| Crystal | Space group | Case | Method | Remark | Result |
|---|---|---|---|---|---|
| tantalum phosphide (TaP) | No. 109 | freestanding nanowire (growth direction [110], diameter 0.92 nm), 20 atoms per repeat, as Ta10P10 | RPBE on rescaled r2SCAN geometries | not checked against measurements | energy per atom relative to the bulk crystal at 0 K 0.902 eV per atom; excess energy per unit nominal surface area at 0 K 2.09 J/m² |
| tungsten (W) | No. 229 | freestanding nanowire (growth direction [110], diameter 0.43 nm), 4 atoms per repeat | PBEsol on rescaled r2SCAN geometries | not checked against measurements | energy per atom relative to the bulk crystal at 0 K 3.454 eV per atom; excess energy per unit nominal surface area at 0 K 3.73 J/m² |
| cobalt monosilicide (CoSi) | No. 198 | freestanding (100) thin film (t = 1.31 nm), 24 atomic layers, both faces Co/Si-terminated and cut 0.87 Å above the next Co/Si layer | RPBE on rescaled r2SCAN geometries | not checked against measurements | energy per atom relative to the bulk crystal at 0 K 0.181 eV per atom; excess energy per unit nominal surface area at 0 K 1.76 J/m² |
| CuAl2 | I4/mcm | free-standing 1.48 nm diameter [100] nanowire, 72 atoms per repeat, as Al48Cu24 | PBEsol on rescaled r2SCAN geometries | not checked against measurements; partly reconstructed from the ideal cut | energy per atom relative to the bulk crystal at 0 K 0.377 eV per atom; excess energy per unit nominal surface area at 0 K 1.55 J/m² |
| cobalt disilicide (CoSi2) | No. 225 | freestanding nanowire (growth direction [110], diameter 1.32 nm), 41 atoms per repeat, as Co14Si27 | PBEsol on rescaled r2SCAN geometries | not checked against measurements | energy per atom relative to the bulk crystal at 0 K (excess atoms referenced to Co metal) 0.483 eV per atom; excess energy per unit nominal surface area at 0 K with metallic cobalt as the reference for surplus atoms 2.04 J/m² |
| ruthenium monosilicide (RuSi) | No. 221 | freestanding (110) thin film (t = 1.24 nm), 6 atomic layers | RPBE on rescaled r2SCAN geometries | not checked against measurements | energy per atom relative to the bulk crystal at 0 K 0.184 eV per atom; excess energy per unit nominal surface area at 0 K 1.44 J/m² |
| rhodium aluminide (RhAl) | No. 221 | freestanding (100) thin film (t = 0.74 nm), 5 atomic layers, both faces Al-terminated | RPBE on rescaled r2SCAN geometries | not checked against measurements | energy per atom relative to the bulk crystal at 0 K (excess atoms referenced to Al metal) 0.330 eV per atom; excess energy per unit nominal surface area at 0 K with metallic aluminum as the reference for surplus atoms 1.45 J/m² |
| iridium (Ir) | No. 225 | freestanding (111) thin film (t = 1.33 nm), 6 atomic layers | RPBE on rescaled r2SCAN geometries | not checked against measurements | energy per atom relative to the bulk crystal at 0 K 0.284 eV per atom; excess energy per unit nominal surface area at 0 K 2.09 J/m² |
| TaN | P-6m2 | free-standing 0.44 nm thick (11-20) film, 3 atomic layers | PBEsol on rescaled r2SCAN geometries | not checked against measurements | energy per atom relative to the bulk crystal at 0 K 1.056 eV per atom; excess energy per unit nominal surface area at 0 K 3.49 J/m² |
| molybdenum disilicide (MoSi2) | No. 139 | freestanding nanowire (growth direction [100], diameter 0.46 nm), 4 atoms per repeat, as Mo2Si2 | RPBE on rescaled r2SCAN geometries | not checked against measurements | energy per atom relative to the bulk crystal at 0 K (excess atoms referenced to Mo metal) 1.572 eV per atom; excess energy per unit nominal surface area at 0 K with metallic molybdenum as the reference for surplus atoms 2.13 J/m² |
| palladium silicide (Pd2Si) | No. 189 | freestanding (11-20) thin film (t = 0.32 nm), 5 atomic layers, unlike faces with the top one Pd-terminated and cut 0.44 Å above the next Pd layer | RPBE on rescaled r2SCAN geometries | not checked against measurements | energy per atom relative to the bulk crystal at 0 K 0.664 eV per atom; excess energy per unit nominal surface area at 0 K 1.19 J/m² |
| TiSi | Pnma | free-standing 0.82 nm diameter [001] nanowire, 18 atoms per repeat, as Ti9Si9 | PBEsol on rescaled r2SCAN geometries | not checked against measurements | energy per atom relative to the bulk crystal at 0 K 0.966 eV per atom; excess energy per unit nominal surface area at 0 K 2.18 J/m² |